Simulation summary

## α-Sr2VO4 (space group I4/mmm)
hybrid DFT (HSE06) results
maximum atom-resolved spin moment: 0.809 μ_B

## AgIn (11-20) (space group No. 156), d_slab = 4.9 Å
DFT (PBE) results
density of states N(E) averaged over approximately EF ± 0.2 eV: 0.471 states/eV per atom

## AlInO3 (space group No. 194), point defect Ti_{Al}, 1 of 8 replaced
PBE+U results
theoretical largest eigenvalue gap in the neighborhood of the Fermi level: 2.285 eV
theoretical energy gap between occupied and unoccupied states: 0.000 eV

## Pt4GeSi3 (space group Pmc21)
DFT (PBE) results
a-axis lattice constant: 3.648 Å
b: 12.12 Å
c lattice constant: 5.706 Å

## Al2In4PSb5 (space group No. 156), neutral point defect P_{In} (site 3 of 4), supercell size: 36 atoms, reference: pure elements
DFT (PBEsol) results
formation energy: 1.40 eV

## SrCaSn (space group Pnma)
DFT (PBE) results
theoretical largest eigenvalue gap in the neighborhood of the Fermi level: 0.276 eV
theoretical energy gap between occupied and unoccupied states: 0.276 eV

## O2Sn (0001) (space group No. 152), d_slab = 6.3 Å
DFT (r2SCAN) results
electron affinity: 6.31 eV
measured: O2Sn (P42/mnm): electron affinity 4.8 eV

## brannerite CdO6V2 (010), d_slab = 5.3 Å
DFT (PBE) results
electron affinity: 4.87 eV

## KMgSb (100) (space group No. 129), d_slab = 9.7 Å
HSE06@PBE results
ionization potential (IP): 3.89 eV

## NiCo3Si8 (space group Cmmm), neutral Si vacancy (next to 4 Co), 24-atom cell
DFT (PBEsol) results
avg. 1NN radial relaxation around the defect (+ outward, − inward): -0.010 Å
greatest distance moved by any host atom: 0.014 Å

## MgSb2O6 (space group P42/mnm), Cl substituting for O (site 1 of 2), 1 in 24
DFT (PBEsol) results
substitution energy E_sub: 3.73 eV

## gamma-CuTi (001) (space group No. 129), d_slab = 17.8 Å
DFT (LDA) results
theoretical VBM–CBM gap: 0.00 eV